Computed values

Compound	System	Method	Remark	Average cation Bader charge in cation layer 7 (counted from the surface with the higher vacuum level) [e]	Average cation Bader charge in cation layer 8 (counted from the surface with the higher vacuum level) [e]
a free-standing (110) film of 8 cation layers cut from monoclinic (P21/c) Hf0.5Zr0.5O2	Hf and Zr in alternate planes, with 1 × (3 O replaced by 2 N) on each face per 38 Å² cell	r2SCAN+rVV10	not checked against measurements	2.54	2.47